- Cu3Au(111) on VN(001) (rock salt structure): r2SCAN+rVV10 work of separation 1.62 J/m², work of adhesion (at most twice the metal's surface energy) 1.62 J/m², contact angle 90.4 degrees, spacing 2.21 Å